First-principles data

harmonic transition-state theory on optB88-vdW//rev-vdW-DF2 gives the reaction cyclo[C(CH2CH3)(SiH)CHCHCHCH]* → (EtCp)* + SiH* on Ni/Si-terminated NiSi(010) (axes b < a < c) (remark: the same calculation in rev-vdW-DF2 missed its lab check on barriers) a log10 kf(200 °C) in s⁻¹ of 5.7, a log10 kf(300 °C) in s⁻¹ of 7.0, a log10 kf(400 °C) in s⁻¹ of 7.9 and a log₁₀(k_−1/s⁻¹), reverse step, per site with θ = 1 for each reacting adsorbate, T = 300 °C of 3.4. harmonic transition-state theory on r²SCAN+rVV10//rev-vdW-DF2 gives the CHCHC* fragmentation step giving CHC* + CH* on a HfN(100) slab with an Hf/N mixed termination (remark: the same calculation in rev-vdW-DF2 missed its lab check on barriers; the program warned about an electronic state) a log10 kf(200 °C) in s⁻¹ of -6.7, a log10 kf(300 °C) in s⁻¹ of -3.2, a log10 kf(400 °C) in s⁻¹ of -0.7 and a log₁₀(k_−1/s⁻¹), reverse step, per site with θ = 1 for each reacting adsorbate, T = 300 °C of 2.9. harmonic transition-state theory on optB88-vdW//rev-vdW-DF2 predicts that the reaction Rh(CH2CHCHCH2)(Cp)* → Rh(cyclo[CCHCHCHCH])(CH2CHCHCH2)* + H* on Rh(111) (remark: the same calculation in rev-vdW-DF2 missed its lab check on barriers) has a log10 kf(200 °C) in s⁻¹ of 7.6, a log10 kf(300 °C) in s⁻¹ of 8.4, a log10 kf(400 °C) in s⁻¹ of 9.1, a log₁₀(k_−1/s⁻¹), reverse step, per site with θ = 1 for each reacting adsorbate, T = 300 °C of 1.4 and a log₁₀ of the surface reaction probability per collision from the gas phase at 300 °C of 0.0. harmonic transition-state theory on RPBE//rev-vdW-DF2 gives the reaction Ti(CH3CH(CH2)CH3)(N(CH3)2)2Cl* → Ti(CH3C(CH2)CH3)(N(CH3)2)2Cl* + H* on Al-terminated γ-TiAl(110) (remark: further bonds break past the saddle) a log10 kf(200 °C) in s⁻¹ of -0.8, a log10 kf(300 °C) in s⁻¹ of 1.7, a log10 kf(400 °C) in s⁻¹ of 3.4 and a log₁₀(k_−1/s⁻¹), reverse step, per site with θ = 1 for each reacting adsorbate, T = 300 °C of 4.4. harmonic transition-state theory on optB88-vdW//rev-vdW-DF2 gives the reaction N2H4* → NH2NH* + H* on Mo(110) precovered with 10.7 O per nm² (1.12 nm² cell) (remark: the same calculation in rev-vdW-DF2 missed its lab check on clean surfaces' barriers; the layer has a lower arrangement that the search missed; the barrier may be too high, as the path starts above the reactants' lowest state) a log10 kf(200 °C) in s⁻¹ of 2.4, a log10 kf(300 °C) in s⁻¹ of 4.2 and a log10 kf(400 °C) in s⁻¹ of 5.5. harmonic transition-state theory on RPBE//rev-vdW-DF2 predicts that dissociation of adsorbed AlH2(N(CH3)3) into adsorbed AlH(N(CH3)3) and an adsorbed H atom on the Al/Ir-terminated (110) surface of IrAl (remark: a bond is so stretched that an adsorbate may be little more than its pieces) has a log10 kf(200 °C) in s⁻¹ of 11.4, a log10 kf(300 °C) in s⁻¹ of 11.7, a log10 kf(400 °C) in s⁻¹ of 11.9 and a log₁₀(k_−1/s⁻¹), reverse step, per site with θ = 1 for each reacting adsorbate, T = 300 °C of 9.6. harmonic transition-state theory on rev-vdW-DF2 predicts that the conversion of adsorbed RhH(CO)2 and adsorbed hydrogen into adsorbed Rh(CO)2 and adsorbed H2 on Al/Rh-terminated RhAl(110) (remark: this method missed its lab check on barriers) has a log10 of the site-normalized forward rate constant in s⁻¹ at unit coverages, 200 °C of -7.5, a log10 of the site-normalized forward rate constant in s⁻¹ at unit coverages, 300 °C of -3.5, a log10 of the site-normalized forward rate constant in s⁻¹ at unit coverages, 400 °C of -0.7 and a log₁₀(k_−1/s⁻¹), reverse step, per site with θ = 1 for each reacting adsorbate, T = 300 °C of -3.0. harmonic transition-state theory on r²SCAN+rVV10//rev-vdW-DF2 predicts that the reaction C2H2* → 2 CH* on Si-terminated IrSi(011) (axes b < a < c) (remark: the same calculation in rev-vdW-DF2 missed its lab check on barriers; a much lower path may exist) has a log10 kf(200 °C) in s⁻¹ of -11.4, a log10 kf(300 °C) in s⁻¹ of -7.0, a log10 kf(400 °C) in s⁻¹ of -4.0, a log₁₀(k_−1/s⁻¹), reverse step, per site with θ = 1 for each reacting adsorbate, T = 300 °C of 5.7 and a log₁₀ of the surface reaction probability per collision from the gas phase at 300 °C of -2.3. harmonic transition-state theory on r²SCAN+rVV10//rev-vdW-DF2 predicts that *HCOOH → *HCOO + *H over Ni(111) (remark: the same calculation in rev-vdW-DF2 missed its lab check on barriers) has a log10 kf(200 °C) in s⁻¹ of 10.8, a log10 kf(300 °C) in s⁻¹ of 11.2, a log10 kf(400 °C) in s⁻¹ of 11.5, a log₁₀(k_−1/s⁻¹), reverse step, per site with θ = 1 for each reacting adsorbate, T = 300 °C of 2.5 and a log₁₀ of the surface reaction probability per collision from the gas phase at 300 °C of 0.0. harmonic transition-state theory on r²SCAN+rVV10//rev-vdW-DF2 gives the reaction MoOBr4* → MoBr4* + O* on Si-terminated Mo3Si(110) (remark: the same calculation in rev-vdW-DF2 missed its lab check on barriers) a log10 kf(200 °C) in s⁻¹ of 7.9, a log10 kf(300 °C) in s⁻¹ of 8.8, a log10 kf(400 °C) in s⁻¹ of 9.4, a log₁₀(k_−1/s⁻¹), reverse step, per site with θ = 1 for each reacting adsorbate, T = 300 °C of 7.0 and a log₁₀ of the surface reaction probability per collision from the gas phase at 300 °C of 0.0. harmonic transition-state theory on optB88-vdW//rev-vdW-DF2 predicts that the surface dissociation step CH3Cl* + * → CH3* + Cl* on Co/Si-terminated CoSi2(110) (remark: the same calculation in rev-vdW-DF2 missed its lab check on barriers) has a log10 kf(200 °C) in s⁻¹ of 2.4, a log10 kf(300 °C) in s⁻¹ of 4.3, a log10 kf(400 °C) in s⁻¹ of 5.6, a log₁₀(k_−1/s⁻¹), reverse step, per site with θ = 1 for each reacting adsorbate, T = 300 °C of -6.0 and a log₁₀ of the surface reaction probability per collision from the gas phase at 300 °C of -6.1. harmonic transition-state theory on r²SCAN+rVV10//rev-vdW-DF2 predicts that the reaction MoI4* + SiCl3* → MoI3* + SiCl3I* on Si-terminated hexagonal MoSi2(10-11) (remark: the same calculation in rev-vdW-DF2 missed its lab check on barriers; the surface itself rearranges; close to its periodic image, so may depend on the cell's size; only an estimate, as no saddle converged; further bonds break past the saddle) has a log10 of the site-normalized forward rate constant in s⁻¹ at unit coverages, 200 °C of 6.0, a log10 of the site-normalized forward rate constant in s⁻¹ at unit coverages, 300 °C of 7.2, a log10 of the site-normalized forward rate constant in s⁻¹ at unit coverages, 400 °C of 8.0 and a log₁₀(k_−1/s⁻¹), reverse step, per site with θ = 1 for each reacting adsorbate, T = 300 °C of 10.9. harmonic transition-state theory on optB88-vdW//rev-vdW-DF2 gives scission of surface-bound Ir(CH2CHCH)(CO)3 into surface-bound Ir(CO)3 and CH2CHCH on Ir(211) (remark: the same calculation in rev-vdW-DF2 missed its lab check on barriers; the barrier may be far too high, as the path may not begin at the reactant's lowest pose; only an estimate, as no saddle converged) a log10 kf(200 °C) in s⁻¹ of 7.0, a log10 kf(300 °C) in s⁻¹ of 8.1, a log10 kf(400 °C) in s⁻¹ of 9.0 and a log₁₀(k_−1/s⁻¹), reverse step, per site with θ = 1 for each reacting adsorbate, T = 300 °C of -5.1. harmonic transition-state theory on RPBE//rev-vdW-DF2 predicts that the reaction Mo(NH)F5* → MoNF5* + H* on Mo/N-terminated β-Mo2N(001) has a log10 kf(200 °C) in s⁻¹ of 5.7, a log10 kf(300 °C) in s⁻¹ of 6.9, a log10 kf(400 °C) in s⁻¹ of 7.8 and a log₁₀(k_−1/s⁻¹), reverse step, per site with θ = 1 for each reacting adsorbate, T = 300 °C of 5.1. harmonic transition-state theory on rev-vdW-DF2 predicts that the reaction RuCp2* + H* → Ru(Cp)* + CpH* on Ru(10-15) (remark: this method missed its lab check on barriers; only an estimate, as no saddle converged) has a log10 of the site-normalized forward rate constant in s⁻¹ at unit coverages, 200 °C of -1.8, a log10 of the site-normalized forward rate constant in s⁻¹ at unit coverages, 300 °C of 0.9, a log10 of the site-normalized forward rate constant in s⁻¹ at unit coverages, 400 °C of 2.8 and a log₁₀(k_−1/s⁻¹), reverse step, per site with θ = 1 for each reacting adsorbate, T = 300 °C of -7.9. harmonic transition-state theory on RPBE//rev-vdW-DF2 predicts that the reaction SiH2I2* → SiH2I* + I* on Si-terminated NbSi2(10-12) (remark: an adsorbate has partly split; it probably has a faster way to split) has a log10 kf(200 °C) in s⁻¹ of 11.8, a log10 kf(300 °C) in s⁻¹ of 11.9 and a log10 kf(400 °C) in s⁻¹ of 12.0. harmonic transition-state theory on RPBE//rev-vdW-DF2 gives cyclo[CCHCHCHCH](ads) → cyclo[CCCHCHCH](ads) + H(ads) over Al-terminated Al3Ti (110) a log10 kf(200 °C) in s⁻¹ of 1.4, a log10 kf(300 °C) in s⁻¹ of 3.4, a log10 kf(400 °C) in s⁻¹ of 4.8 and a log₁₀(k_−1/s⁻¹), reverse step, per site with θ = 1 for each reacting adsorbate, T = 300 °C of 4.4. harmonic transition-state theory on RPBE//rev-vdW-DF2 gives the dissociation of adsorbed Ta(CH3O)4 into adsorbed Ta(CH3O)3 and CH3O on the Si-terminated TaSi2(10-12) surface a log10 kf(200 °C) in s⁻¹ of -1.0, a log10 kf(300 °C) in s⁻¹ of 1.1 and a log10 kf(400 °C) in s⁻¹ of 2.6. harmonic transition-state theory on r²SCAN+rVV10//rev-vdW-DF2 predicts that COOH* dissociation into CO* and OH* on the Al-terminated θ-CuAl2(001) surface (remark: the same calculation in rev-vdW-DF2 missed its lab check on barriers) has a log10 kf(200 °C) in s⁻¹ of 7.2, a log10 kf(300 °C) in s⁻¹ of 8.1, a log10 kf(400 °C) in s⁻¹ of 8.8 and a log₁₀(k_−1/s⁻¹), reverse step, per site with θ = 1 for each reacting adsorbate, T = 300 °C of 0.8. harmonic transition-state theory on RPBE//rev-vdW-DF2 gives the reaction BH2F* → BH2* + F* on W(110) a log10 kf(200 °C) in s⁻¹ of 6.6, a log10 kf(300 °C) in s⁻¹ of 7.7, a log10 kf(400 °C) in s⁻¹ of 8.4, a log₁₀(k_−1/s⁻¹), reverse step, per site with θ = 1 for each reacting adsorbate, T = 300 °C of 6.0 and a log₁₀ of the surface reaction probability per collision from the gas phase at 300 °C of 0.0. harmonic transition-state theory on rev-vdW-DF2 predicts that the surface dissociation step COOH* + * → CO2* + H* on N/Ti-terminated TiN(100) (remark: this method missed its lab check on barriers) has a log10 kf(200 °C) in s⁻¹ of 3.0, a log10 kf(300 °C) in s⁻¹ of 4.5, a log10 kf(400 °C) in s⁻¹ of 5.6 and a log₁₀(k_−1/s⁻¹), reverse step, per site with θ = 1 for each reacting adsorbate, T = 300 °C of 4.2. harmonic transition-state theory on RPBE//rev-vdW-DF2 predicts that the formation of HI* and Al* from AlI* and H* on the Al-terminated Al3Ta (110) facet (remark: the surface itself rearranges; probably too high; only an estimate, as no saddle converged) has a log10 of the site-normalized forward rate constant in s⁻¹ at unit coverages, 200 °C of 4.1, a log10 of the site-normalized forward rate constant in s⁻¹ at unit coverages, 300 °C of 6.0 and a log10 of the site-normalized forward rate constant in s⁻¹ at unit coverages, 400 °C of 7.3. harmonic transition-state theory on RPBE//rev-vdW-DF2 predicts that Al/Co-terminated CoAl(110): AlH3(N(CH3)3)* -> AlH3* + N(CH3)3* (remark: it probably has a faster way to split) has a log10 kf(200 °C) in s⁻¹ of 8.3, a log10 kf(300 °C) in s⁻¹ of 9.4, a log10 kf(400 °C) in s⁻¹ of 10.1, a log₁₀(k_−1/s⁻¹), reverse step, per site with θ = 1 for each reacting adsorbate, T = 300 °C of 11.8 and a log₁₀ of the surface reaction probability per collision from the gas phase at 300 °C of 0.0. harmonic transition-state theory on optB88-vdW//rev-vdW-DF2 gives the reaction Co(acac)2* + H* → Co(acac)* + Hacac* on Co/Si-terminated CoSi(100) (Hacac: acetylacetone (enol), acac: acetylacetonate) (remark: the same calculation in rev-vdW-DF2 missed its lab check on barriers; DFT didn't follow the whole path) a log10 of the site-normalized forward rate constant in s⁻¹ at unit coverages, 200 °C of -1.0, a log10 of the site-normalized forward rate constant in s⁻¹ at unit coverages, 300 °C of 1.7, a log10 of the site-normalized forward rate constant in s⁻¹ at unit coverages, 400 °C of 3.6 and a log₁₀(k_−1/s⁻¹), reverse step, per site with θ = 1 for each reacting adsorbate, T = 300 °C of 2.1. harmonic transition-state theory on r²SCAN+rVV10//rev-vdW-DF2 predicts that Co–CH2CHCH2 bond cleavage in adsorbed Co(CH2CHCH2), giving Co* + CH2CHCH2*, on Co(0001) (remark: the same calculation in rev-vdW-DF2 missed its lab check on barriers; no saddle, as the path falls straight to the products) has a log10 kf(200 °C) in s⁻¹ of 9.0, a log10 kf(300 °C) in s⁻¹ of 9.5, a log10 kf(400 °C) in s⁻¹ of 9.9 and a log₁₀(k_−1/s⁻¹), reverse step, per site with θ = 1 for each reacting adsorbate, T = 300 °C of 6.1. harmonic transition-state theory on rev-vdW-DF2 gives H atom transfer from adsorbed NH3 to the Si-terminated C54-TiSi2(111) surface, leaving NH2* (remark: this method missed its lab check on barriers) a log10 kf(200 °C) in s⁻¹ of 4.4, a log10 kf(300 °C) in s⁻¹ of 5.7, a log10 kf(400 °C) in s⁻¹ of 6.7, a log₁₀(k_−1/s⁻¹), reverse step, per site with θ = 1 for each reacting adsorbate, T = 300 °C of 2.1 and a log₁₀ of the surface reaction probability per collision from the gas phase at 300 °C of -4.9. harmonic transition-state theory on RPBE//rev-vdW-DF2 predicts that the reaction Ti(N(CH3)2)* → Ti* + N(CH3)2* on Si-terminated TiSi(210) (axes b < c < a) has a log10 kf(200 °C) in s⁻¹ of 2.2, a log10 kf(300 °C) in s⁻¹ of 4.1, a log10 kf(400 °C) in s⁻¹ of 5.5 and a log₁₀(k_−1/s⁻¹), reverse step, per site with θ = 1 for each reacting adsorbate, T = 300 °C of 12.9. harmonic transition-state theory on r²SCAN+rVV10//rev-vdW-DF2 gives the SiClI* → SiI* + Cl* step on the Ni-terminated δ-Ni2Si(100) slab (axes b < a < c) (remark: the same calculation in rev-vdW-DF2 missed its lab check on barriers; an adsorbate has partly split) a log10 kf(200 °C) in s⁻¹ of 4.5, a log10 kf(300 °C) in s⁻¹ of 5.8 and a log10 kf(400 °C) in s⁻¹ of 6.8. harmonic transition-state theory on r²SCAN+rVV10//rev-vdW-DF2 gives the surface dissociation step CH2CCHCCH2* + * → CH2CCHCCH* + H* on Al/Ni-terminated NiAl(110) (remark: the same calculation in rev-vdW-DF2 missed its lab check on barriers) a log10 kf(200 °C) in s⁻¹ of 3.0, a log10 kf(300 °C) in s⁻¹ of 4.8, a log10 kf(400 °C) in s⁻¹ of 6.0 and a log₁₀(k_−1/s⁻¹), reverse step, per site with θ = 1 for each reacting adsorbate, T = 300 °C of 4.6. harmonic transition-state theory on optB88-vdW//rev-vdW-DF2 gives the reaction Ru(CH3C(O)CC(CH3)O)(acac)(CO)2* → Ru(acac)(CO)2* + CH3C(O)CC(CH3)O* on Ru/Si-terminated CsCl-type RuSi(110) (acac: acetylacetonate) (remark: the same calculation in rev-vdW-DF2 missed its lab check on barriers) a log10 kf(200 °C) in s⁻¹ of 11.6, a log10 kf(300 °C) in s⁻¹ of 11.8, a log10 kf(400 °C) in s⁻¹ of 11.9 and a log₁₀(k_−1/s⁻¹), reverse step, per site with θ = 1 for each reacting adsorbate, T = 300 °C of 4.0. harmonic transition-state theory on r²SCAN+rVV10//rev-vdW-DF2 predicts that the reaction Ru(Me-amd)2(CO)2* → Ru(Me-amd)(CO)2* + Me-amd* on Al-terminated RuAl(100) (Me-amd: N,N'-dimethylacetamidinate) (remark: the same calculation in rev-vdW-DF2 missed its lab check on barriers; the saddle is mainly another motion than the bond's breaking) has a log10 kf(200 °C) in s⁻¹ of 2.0, a log10 kf(300 °C) in s⁻¹ of 3.8, a log10 kf(400 °C) in s⁻¹ of 5.1, a log₁₀(k_−1/s⁻¹), reverse step, per site with θ = 1 for each reacting adsorbate, T = 300 °C of -27.9 and a log₁₀ of the surface reaction probability per collision from the gas phase at 300 °C of 0.0. harmonic transition-state theory on RPBE//rev-vdW-DF2 predicts that the reaction Pt(CH3)(CO)* → Pt(CH3)* + CO* on Si-terminated PtSi(011) (axes b < a < c) (remark: a pose with a barely broken bond is lower) has a log10 kf(200 °C) in s⁻¹ of 1.1, a log10 kf(300 °C) in s⁻¹ of 3.1 and a log10 kf(400 °C) in s⁻¹ of 4.5.